Computed values

reaction Ru(hfac)2(CO)2* → Ru(CF3C(O)CC(CF3)O)(hfac)(CO)2* + H* on Ru(0001) precovered with 5.0 O per nm², 1.59 nm² cell, hfac: hexafluoroacetylacetonate / harmonic transition-state theory on rev-vdW-DF2 (remark: this method missed its lab check on clean surfaces' barriers; the barrier may be too high, as the path starts above the reactants' lowest state; any barrier to entering the layer is left out; may be too fast, as any rise to the separated fragments isn't counted) / base-10 logarithm of the reaction probability per incident gas molecule at 300 °C, if not blocked by the layer: -0.1
HCHO* → HCO* + H* on Mo(110) precovered with 12.5 CO/nm², 1.12 nm² surface supercell / harmonic transition-state theory on optB88-vdW//rev-vdW-DF2 (remark: the same calculation in rev-vdW-DF2 missed its lab check on clean surfaces' barriers; the barrier may be too high, as the path starts above the reactants' lowest state; any barrier to entering the layer is left out) / base-10 logarithm of the reaction probability per incident gas molecule at 300 °C, if not blocked by the layer: -2.9
N₂H₄* → NH₂NH* + H* on Rh(111) precovered with 3.0 PF₃/nm², 1.01 nm² surface supercell / harmonic transition-state theory on rev-vdW-DF2 (remark: this method missed its lab check on clean surfaces' barriers; any barrier to entering the layer is left out) / base-10 logarithm of the reaction probability per incident gas molecule at 300 °C, if not blocked by the layer: 0.0